DFT results

diamond cubic Si in Fd-3m, interstitial phosphorus atom; r²SCAN (remark: the spin is unsure; a lower state may be missing); number of unpaired electrons (q = +1) 0.0; number of unpaired electrons (q = 0) 1; number of unpaired electrons (q = -1) 0.0; on-site magnetic moment of P in the 0 charge state, integrated over the PAW sphere 0.23 Bohr magnetons
the reaction CH3NCH2* → CH3NCH* + H* on Al-terminated RuAl(100); rev-vdW-DF2 (remark: not checked against measurements); ΔrE for separately adsorbed species 0.14 eV
D022 TaPd3 in I4/mmm; PBEsol + Boltzmann transport (remark: the same calculation in r2SCAN missed its lab check); a-axis phonon-limited resistivity at 673 K 21.0 uOhm cm; ρph along the c axis at 673 K 28.3 uOhm cm; orientationally averaged phonon-limited resistivity at 673 K 23.0 uOhm cm
amorphous SiBCN with 8% H (modelled as Si28B24N54C8H10), one Kr atom, at one cell's bottleneck, in a ring of 8 Si, 3 B and 11 N atoms, centred 1.94 Å from the nearest atom of the undisturbed glass, closest contact Kr to H 2.37 Å; r2SCAN on r2SCAN+rVV10 geometries (remark: not checked against measurements; the glass is a bond-switching model; counted from a lower form of the glass); overall diffusion barrier along the optimal minimum-energy path (MEP) through the glass, referenced to the lowest-energy site 2.46 eV
WN in Pm-3m, H bound to the N vacancy, H next to 4 W; r²SCAN (remark: not checked against measurements); binding energy of interstitial hydrogen to the vacancy excluding ZPE (positive for attraction) 1.14 eV; Eb of interstitial H to the vacancy (with ZPE, Eb > 0 for attraction) 1.12 eV
β-Si3N4(0001) with 6.0 NH2 and 6.0 NH per nm², N atom (in ClH7HfN3Si; bonded to 2 H and Hf; accepting an H bond from N) of the adsorbed product of the step Hf-N-H* + SiH2Cl2 → Hf-N-SiH2Cl* + HCl (earlier: HfCl4 binds at N-H and loses Cl as HCl, then NH3 replaces the grafted group's Cl with NH2, releasing HCl (three times)), coverage 0.67 per nm²; r2SCAN on r2SCAN+rVV10 geometries (remark: the product may have lower forms); ground-state Bader charge of N -1.38 e; final-state partial charge on N from Bader analysis, including the charge of the core hole -1.25 e; increase in the adsorbate's Bader electron population with the core hole (an overestimate of the charge transfer) 0.19
gas-phase dissociative electron attachment e⁻ + GeCl3(NHtBu) → GeCl3 + NHtBu⁻; PBE0-D3(BJ)//ωB97X-D3(BJ) (remark: not checked against measurements); 0 K thermochemical threshold energy 2.62 eV
amorphous InGaZnO4, Zn atom (bonded to 4 O; 2.82 Å from the defect) at interstitial H (charge +1; as a hydroxyl; nearest metals Ga at 2.4 Å, Zn at 2.4 Å, Zn at 2.5 Å, Zn at 2.8 Å and Ga at 2.9 Å); LAK on r2SCAN geometries (remark: such values missed their lab check; a learned potential made the glass); C_Q(⁶⁷Zn) 24.2 MHz
hcp Re in P6_3/mmc; r²SCAN (remark: not checked against measurements; the lattice has imaginary phonons at 295 K in one or more functionals); total Fermi surface area, summed over both spins 50.6 Å⁻²; vF (Fermi-surface average) 7.22 ×10⁵ m/s; density of states at the Fermi level 0.705 states/(eV atom)
reaction 1/2 [RuCl2(CO)3]2(g) + H2(g) → Ru(s) + 3 CO(g) + 2 HCl(g); RPBE//rev-vdW-DF2 (remark: this method missed its lab check, putting depositions too far uphill); ZPE-uncorrected reaction energy (electronic energies only) 2.64 eV; reaction Gibbs energy at 200 °C with all gaseous species at partial pressures of 1 bar -0.05 eV; reaction Gibbs energy at 300 °C with all gaseous species at partial pressures of 1 bar -0.56 eV; reaction Gibbs energy at 400 °C with all gaseous species at partial pressures of 1 bar -1.07 eV
additional ruthenium atom in the amorphous La2O3 matrix, Fermi level at mid-gap; r2SCAN+rVV10 on r2SCAN geometries (remark: not checked against measurements; a learned potential made the glass); thermodynamically stable charge state 2 e
cubic AlSb, substitutional nitrogen on the antimony site, neutral; HSE; distance between N and its 4 nearest Al neighbours 2.06 Å; spring constant along the N–Al axis for each of the 4 nearest Al atoms 2.4 eV/Å²
W in Im-3m, W vacancy, in a larger cell of 250 sites; r²SCAN (remark: this method missed its lab check on diffusion in compounds, but not in pure metals); Em 1.91 eV
bare (111) face of copper, reaction SiMe2(nBu)(NMe2) → SiMe2(nBu)* + NMe2* (SiMe2(nBu)(NMe2) = butyl(dimethylamino)dimethylsilane), 1.48 nm² cell; RPBE//r2SCAN+rVV10 (remark: not checked against measurements); reaction energy to the adsorbed products, relative to the separated reactants 1.86 eV
amorphous SiO2 surface with an OH density of 4.1 nm⁻², reaction iPrOH → OiPr* + H* (by O-H scission, opening one of the surface's Si-O bonds; iPrOH = isopropanol), 1.45 nm² cell; ωB97M-V//r2SCAN+rVV10 (remark: not checked against measurements; one patch of a glass that a learned potential made; the slab has a lower form); reaction energy to the adsorbed products, relative to the separated reactants -0.86 eV
gas-phase dissociation Ru(NMe2)2 → Ru(NMe2) + NMe2; r2SCAN-D4//ωB97X-D3(BJ) (remark: not checked against measurements); BDE at 0 K 2.92 eV
a free-standing (111) film of 5 cation layers cut from monoclinic (P21/c) Hf0.5Zr0.5O2, Hf and Zr in alternate planes, with 1 HF taken up on each face per 49 Å² cell; r2SCAN+rVV10 (remark: not checked against measurements); effective coordination number in cation layer 1 from the surface, averaged over both faces 5.9; effective coordination number in cation layer 2 from the surface, averaged over both faces 6.6; effective coordination number in cation layer 3 from the surface, averaged over both faces 6.7
the Σ13 (320)[001] symmetric tilt grain boundary in fcc Rh; GGA-PBEsol (remark: not checked against measurements); work of separation, W_sep 4.34 J/m²
AlMe2Cl adsorbed on hydroxylated α-Al2O3(0001), with 5.1 terminal OH and 5.1 bridging OH per nm², coverage 0.73 per nm², intact; r2SCAN+rVV10; Bader charge on the adsorbate (net, positive for electron loss) 0.06 e; adsorption-induced vacuum level shift 0.21 eV
inward transport of boron atoms at the (111)-oriented iridium surface, 1.7 B atoms/nm², from its most stable site up to 2.15 Å deep to that 2.15 to 4.3 Å deep; rev-vdW-DF2 (remark: not checked against measurements); pre-exponential factor at 300 °C 1e+13 s⁻¹
non-crystalline In-Zn oxide of metal composition In:Zn = 1:1, O atom (bonded to 1 In and 3 Zn; 3.60 Å from the defect) at interstitial H (charge -1; as a hydroxyl; nearest metals Zn at 2.2 Å, Zn at 2.4 Å, In at 2.6 Å, In at 2.6 Å and In at 2.7 Å); HSE06 on r2SCAN geometries (remark: such values missed their lab check; a learned potential made the glass; metals trap two of the electrons, and in HSE06 such forms are almost never as stable as charge +1; includes a lasting rearrangement of the glass; the sign means little, as η is near 1); ¹⁷O quadrupole coupling constant (C_Q) 2.34 MHz
the reaction TiF3* → TiF2* + F* on N/Ti-terminated TiN(100); optB88-vdW//rev-vdW-DF2 (remark: the same calculation in rev-vdW-DF2 missed its lab check); forward activation barrier from the adsorbed reactant 1.34 eV
BI3 adsorbed on the Mo(111) surface; detailed balance with unit sticking on RPBE//rev-vdW-DF2 (remark: the same calculation in rev-vdW-DF2 missed its lab check on binding energies); log10 of the thermal desorption rate constant k_des in s⁻¹ at 200 °C 6.3; log10 of the thermal desorption rate constant k_des in s⁻¹ at 300 °C 7.8; log10 of the thermal desorption rate constant k_des in s⁻¹ at 400 °C 8.9
aqueous [Mn(C3H4N2)(H2O)5]²⁺, octahedral, sextet, ligand bound by 1 ring N, protonated at ring N; ligand, in any protonation state: pyrazole; ωB97M-V/SMD//B3LYP-D4 with no outer waters; E_HOMO -9.600 eV; LUMO energy (may be a diffuse state) 0.362 eV; solvation free energy (continuum model) -819.3 kJ/mol; μ (center-of-mass origin) 8.92 D
gas-phase dissociation W(OMe)3⁻ → W(OMe)2 + OCH3⁻; ωB97M-V//ωB97X-D3(BJ) (remark: not checked against measurements; a ground state's spin is unsure); dissociation energy at 0 K 2.24 eV
one Rh atom on free-standing pristine monolayer 1T-HfS2; HSE06+rVV10 on r2SCAN+rVV10 geometries (remark: the same calculation in r2SCAN+rVV10 missed its lab check); maximum binding energy over all sites, relative to the free atom (positive = bound) 3.94 eV; energy of the transition state for crossing the sheet, with the free atom as zero -1.47 eV
amorphous silicon oxyfluoride (SiOF) whose F atomic fraction is 7% (represented by Si36F8O68), one NH3 molecule, at one cell's bottleneck, centred 2.37 Å from the nearest atom of the undisturbed glass, closest contact H to F 1.89 Å; transition-state theory on r2SCAN+rVV10 (remark: not checked against measurements; the glass is a bond-switching model; uncertain by an order of magnitude or more; a real film may be far more permeable); log₁₀ gas permeability in mol·m/(m²·s·Pa), that cell, dilute limit, 200 °C -15.5; log₁₀ gas permeability in mol·m/(m²·s·Pa), that cell, dilute limit, 400 °C -15.3; log₁₀ gas permeability in mol·m/(m²·s·Pa), that cell, dilute limit, 900 °C -14.9
elementary step TaF5* + AlH3* → AlH3F* + TaF4* on Al-terminated Al3Ta(110); optB88-vdW//rev-vdW-DF2 (remark: the same calculation in rev-vdW-DF2 missed its lab check); activation energy Ea (reference: reactants adsorbed separately) 0.42 eV
wurtzite AlN with Hf on 18.8% of the cation sites and compensating vacancies on 6.25% of the cation sites, stress-free, one quasi-random Al36Hf9N48 cell, single domain; r2SCAN+rVV10 (remark: this method missed its lab check); piezoelectric strain constant d33 18.1 pm/V; piezoelectric strain constant d31 -5.6 pm/V; piezoelectric strain constant d15 -3.2 pm/V; substrate-clamped piezoelectric response d33,f along c 12.62 pm/V
AlN(10-10) with each surface Al terminated by one F and each surface N by one H, etch step *AlF + *NH + HF(g) → *AlF-F + *NH-H (HF splitting its H-F bond over AlF and NH), 0.93 nm² cell; r2SCAN+rVV10; out-of-plane dipole change per cell with the reaction products still adsorbed (relative to the surface before reaction, positive outwards) -0.12 e Å
clean anatase TiO2(101) surface, ordered monolayer of the thiol C2H6S (R-SH → RS* + H*, R = ethyl, H* on a surface anion), 3.45 molecules per nm², 2 per cell; rev-vdW-DF2 (remark: this kind of calculation missed its lab check; such changes were mostly too negative; protons moved, so the layer isn't quite the equation's product); work function change upon coating (vacuum level shift, no band bending) -1.57 eV
10-cation-layer free-standing (11-20) slab of hexagonal wurtzite GaN (P63mc), with 3 HF taken up on each face per 29 Å² cell; r2SCAN+rVV10 (remark: not checked against measurements; some molecules are loosely bound and turn easily; sensitive to the arrangement of H); effective co-ordination number of cation layer 7, counting inwards from the face whose vacuum level is higher 4.0; effective co-ordination number of cation layer 8, counting inwards from the face whose vacuum level is higher 4.0; effective co-ordination number of cation layer 9, counting inwards from the face whose vacuum level is higher 4.0; effective co-ordination number of cation layer 10, counting inwards from the face whose vacuum level is higher 4.0